Calculated properties

Q: What does DFT-r2SCAN give for a PdAu$_2$Al$_6$(001) slab (#71) (12.6 Å slab)?
A: The surface energy γ is 1.3 J m⁻².

Q: What does SevenNet-l3i5 (machine-learned potential) give for a Pb$_3$CdSeTe$_3$(010) slab (#8) (6.6 Å slab)?
A: The surface energy γ is 0.3 J m⁻².

Q: What does MACE-MPA-0 (machine-learned potential) give for the (11-20) surface of SrAuAg (P-6m2) (9.4 Å film)?
A: The surface energy γ is 0.6 J m⁻².

Task: estimate the DFT-HSE06 result for a MoPt$_3$(100) slab (#139) (3.9 Å slab) (remark: doubtful: it includes the strain energy of another functional's geometry).
Answer: surface energy γ 2.3 J m⁻²

Task: estimate the DFT-r2SCAN result for a TiIrZn$_2$(001) slab (#11) (10.0 Å slab).
Answer: surface energy γ 1.4 J m⁻²

Task: estimate the r2SCAN+SOC result for the (10-10) surface of Y3PtPd2Sn3 (P-62m) (12.9 Å film) (remark: doubtful: it includes the strain energy of another functional's geometry).
Answer: surface energy γ 1.3 J m⁻²

Q: What does r2SCAN+D3(BJ)-ATM give for a TlSe-type In$_{0.5}$Ga$_{0.5}$Se(100) slab (12.1 Å slab)?
A: The surface energy γ is 0.3 J m⁻².

Q: What does DFT-HSE06 give for the (100) surface of PdAu4Ag3 (I4/mmm) (6.1 Å film) (remark: doubtful: it includes the strain energy of another functional's geometry)?
A: The surface energy γ is 1.0 J m⁻².

Task: estimate the N12 result for the (0001) surface of Ti3Mo2 (R-3m) (9.1 Å film) (remark: doubtful: it includes the strain energy of another functional's geometry).
Answer: surface energy γ 2.5 J m⁻²

Q: What does vdW-DF2 give for the (11-20) surface of MoGeO2 (R-3m) (4.2 Å film) (remark: doubtful: it includes the strain energy of another functional's geometry)?
A: The surface energy γ is 0.9 J m⁻².

Q: What does MS0 give for the (10-11) surface of Cs3Bi2Cl9 (P321) (10.8 Å film) (remark: doubtful: it includes the strain energy of another functional's geometry)?
A: The surface energy γ is 0.1 J m⁻².

Q: What does r2SCAN+rVV10 give for the (001) surface of MnTiF6 (Fm-3m) (15.8 Å film)?
A: The surface energy γ is 0.4 J m⁻².

Q: What does DFT-r2SCAN give for a MnGaGe(100) slab (#139) (7.8 Å slab)?
A: The surface energy γ is 1.0 J m⁻².

Task: estimate the r2SCAN+rVV10 result for a MgCu$_5$(10$\bar{1}$0) slab (#155) (3.9 Å slab).
Answer: surface energy γ 1.8 J m⁻²

Task: estimate the DFT (LDA) result for the (100) surface of Cs2IrClBr5 (I4mm) (3.7 Å film) (remark: doubtful: it includes the strain energy of another functional's geometry).
Answer: surface energy γ 0.2 J m⁻²

Q: What does DFT-PBEsol give for a Mg$_3$Sc$_3$CuGe$_2$(10$\bar{1}$0) slab (#189) (6.0 Å slab)?
A: The surface energy γ is 1.4 J m⁻².

Task: estimate the SOGGA result for a PtAg$_8$(001) slab (#139) (6.0 Å slab) (remark: doubtful: it includes the strain energy of another functional's geometry).
Answer: surface energy γ 1.3 J m⁻²

Task: estimate the HISS result for a Na$_2$CdSiSe$_4$(100) slab (#121) (11.2 Å slab) (remark: doubtful: it includes the strain energy of another functional's geometry).
Answer: surface energy γ 0.2 J m⁻²

Q: What does DFT (LDA) give for the (001) surface of Rb4KI5 (I4/mmm) (18.1 Å film) (remark: doubtful: it includes the strain energy of another functional's geometry)?
A: The surface energy γ is 0.1 J m⁻².

Q: What does PET-OMat-S (machine-learned potential) give for a Pd$_3$Au$_3$Ag(0001) slab (#176) (11.7 Å slab)?
A: The surface energy γ is 0.9 J m⁻².

Q: What does DFT-HSE06 give for a Nb$_3$Cr(110) slab (#225) (9.0 Å slab) (remark: doubtful: it includes the strain energy of another functional's geometry)?
A: The surface energy γ is 2.4 J m⁻².

Task: estimate the DFT-PBEsol result for the (100) surface of ScNi2Al2 (P4/nmm) (7.6 Å film).
Answer: surface energy γ 1.7 J m⁻²

Q: What does DFT-r2SCAN give for a SiN$_2$(110) slab (#205) (7.9 Å slab)?
A: The surface energy γ is 4.7 J m⁻².

Task: estimate the r2SCAN+SOC result for a MgYAl(10$\bar{1}$0) slab (#189) (12.6 Å slab).
Answer: surface energy γ 1.4 J m⁻²